tetragonal CuAgGaAlO₄ [#82] by DFT-HSE06 (remark: doubtful) => calculated VBM–CBM gap 1.16 eV
tetragonal Pd₄CuIn₃ intermetallic [#123] by DFT-r2SCAN => volume per atom 16.3 Å^3/atom
cubic lithium vanadium osmium silicide LiVOsSi [#216] by PBEsol+DMFT => largest long-lived d-shell local moment in the paramagnetic state 0.000 μB, max. instantaneous d moment 1.778 μB
monoclinic K₄Pb₂S₂TeSe [#6] by DFT-PBEsol => bulk modulus K 14 GPa
tetragonal cobalt silicide Co₄Si [#87] by MACE-MPA-0 (machine-learned potential) => elastic constant C44 127.1 GPa, ν_VRH 0.326, polycrystalline longitudinal sound velocity 6.301 km s⁻¹, polycrystalline transverse sound velocity 3.199 km s⁻¹, Debye temperature Θ_D from the average sound velocity 484.4 K
orthorhombic In₂Ga₂P₃Bi [#35] by AK13 => reciprocal of the direction-averaged inverse hole effective mass 0.138 m0
hexagonal titanium aluminum antimonide Ti₆AlSb₂ [#189] by DFT-HSE06 => calculated VBM–CBM gap 0.00 eV
CsLiSnBr4Cl2 [C2] by AM05 => E_form -1.26 eV/atom
LaMgPd2Zn [I-4m2] by PET-MAD-S 1.6 (machine-learned potential) => E_form -0.70 eV/atom
cubic iron tantalum germanide Fe₂TaGe [#225] by DFT-r2SCAN => min. optical phonon freq. at Γ (imag. as negative) 186.0 cm^-1
orthorhombic V₅Al intermetallic [#65] by optB88-vdW => volume per atom 13.6 Å^3/atom
In2Ga5N7 [R3m] by DFT-r2SCAN => density 6.399 g cm⁻³, average distance from each atom to its closest neighbor 1.974 Å, cell parameter a 3.275 Å, unit cell dimension c 56.68 Å, mean N-site bond distance (CN = 4) 2.014 Å
cubic Sc₆Al₂CN [#225] by DFT-PBEsol (remark: without LO-TO splitting) => ω_max(Γ) 543 cm^-1
tetragonal Pd₅PtSn₂ intermetallic [#139] by revTPSS => density of electronic states g(E) within roughly 0.4 eV on either side of the Fermi level 0.410 states/eV per atom
tetragonal SrAc₂S₂H₄ [#139] by SOGGA => volume per atom 18.2 Å^3/atom
tetragonal CsMg₄PAs₂ [#123], +1% equibiaxial strain in (100) by DFT (LDA) (remark: without LO-TO splitting) => ω_max(Γ) 321 cm^-1
tetragonal ZrNb₂Mo intermetallic [#123] by PET-OMat-S (machine-learned potential) => elastic constant C44 24.46 GPa, ν_VRH 0.384, polycrystalline longitudinal sound velocity 4.775 km s⁻¹, polycrystalline transverse sound velocity 2.073 km s⁻¹, Debye temperature Θ_D from the average sound velocity 262.3 K
monoclinic ordered Ge₀.₂₅Sn₀.₇₅O₂ [#12], lattice fixed to that of HfSn₃O₈ by HSEsol => calculated VBM–CBM gap 1.86 eV
rhombohedral sodium zinc tin chloride Na₂ZnSnCl₆ [#146] by DFT-HSE06 => calculated VBM–CBM gap 3.80 eV
cubic zirconium platinum germanide ZrPtGe [#216] by DFT (LDA) => bulk modulus K 170 GPa
trigonal InAl₃N₂As₂ [#156] by PET-OMAD-S (machine-learned potential) => bulk modulus K 96 GPa
trigonal zirconium cobalt phosphide ZrCo₂P₂ [#164] by MACE-MPA-0 (machine-learned potential) => elastic constant C44 97.51 GPa, ν_VRH 0.289, polycrystalline longitudinal sound velocity 6.266 km s⁻¹, polycrystalline transverse sound velocity 3.412 km s⁻¹, Debye temperature Θ_D from the average sound velocity 469.0 K
tetragonal copper zinc selenide Cu₅ZnSe [#123] by DFT (LDA) => density of electronic states g(E) within roughly 0.2 eV on either side of the Fermi level 0.363 states/eV per atom
trigonal Zn₆Se₅S [#157] by PET-MAD-S 1.6 (machine-learned potential) => orientation-averaged phonon thermal conductivity at 300 K 14.44 W/mK, phonon thermal conductivity perpendicular to the c-axis at 300 K 14.53 W/mK, phonon thermal conductivity along the c-axis at 300 K 14.26 W/mK, Tr(κ_L)/3 at 300 K with zero isotopic mass variance 15.10 W/mK
B2 CoZr by DFT-r2SCAN (remark: not the ground state) => magnetization M 0.50 μB per atom
tetragonal lutetium hafnium tantalum oxide LuHfTaO₆ [#102] by BLYP (remark: doubtful: it includes the strain energy of another functional's geometry) => E_form -3.47 eV/atom
trigonal Al₃As₂Sb [#156] by DFT (LDA) => min. optical phonon freq. at Γ (imag. as negative) 53.97 cm^-1
monoclinic barium cadmium oxide Ba₂CdO₃ [#15] by DFT-r2SCAN => E_form -2.27 eV/atom
monoclinic ZnCdHg₃STe₄ [#8] by DFT-PBEsol => bulk modulus K 46 GPa
Cd2Hg2Se2STe [Pm] by DFT-r2SCAN => E_form -0.46 eV/atom
tetragonal Sc₂VPO₈ [#119] by SCAN+rVV10 => effective mass of electrons 1.61 m0
MgB2S4 [I4/m] by PET-OMat-S+D3(BJ) (machine-learned potential) => elastic constant C44 15.95 GPa, ν_VRH 0.263, polycrystalline longitudinal sound velocity 5.727 km s⁻¹, polycrystalline transverse sound velocity 3.249 km s⁻¹, Debye temperature Θ_D from the average sound velocity 422.7 K